Simulation summary

| formula | symmetry | system | method | surface formation energy [J/m²] |
|---|---|---|---|---|
| LaCoAsN(101) slab | No. 129 | AsN-terminated, with Co beneath | DFT-r2SCAN | 1.2 |
| La<sub>2</sub>YHfAs<sub>4</sub>(111) slab | No. 10 | As-terminated, with La<sub>2</sub>YHfAs<sub>2</sub> beneath | r²SCAN+rVV10 | 0.8 |
| BaPt2 | Fd-3m | (110) surface, ending in half a plane of Pt over BaPt | DFT-r2SCAN | 1.1 |
| Cu2SmGe2 | I4/mmm, no. 139 | (001) face, top layer a half-occupied layer of Sm, then Ge | DFT-r2SCAN | 1.5 |
| CaAgGe2O6 | C2/c | (010) surface, ending in 2 O over Ag | DFT-r2SCAN | 0.8 |
| AgC<sub>2</sub>N<sub>3</sub>(10-10) slab | No. 152 | N-terminated, with C, half a layer of C<sub>2</sub>N<sub>2</sub>, N, Ag and N beneath | r²SCAN+rVV10 | 0.2 |
| fluorite-type CoSi2 | Fm-3m | (111) surface, ending in Si over Co | DFT-r2SCAN | 1.7 |
| CdS | P63mc | (10-10) surface, ending in CdS over CdS | r²SCAN+rVV10 | 0.8 |
| BaNb<sub>4</sub>O<sub>11</sub>(10-12) slab | No. 182 | O-terminated, with O and 2 Nb beneath | DFT-r2SCAN | 0.9 |
| BaGa<sub>2</sub>Se<sub>4</sub>(011) slab | No. 66 | terminated by 2 Se, with BaGa<sub>2</sub> beneath | r²SCAN+rVV10 | 0.4 |
| CaCrP<sub>2</sub>O<sub>7</sub>(100) slab | No. 2 | O-terminated, with O beneath | r²SCAN+U | 0.6 |
| Hf5Te4 | I4/m | (310) surface, ending in Te (out of HfTe) over Hf, Te, Hf (out of HfTe) and Hf | DFT-r2SCAN | 0.8 |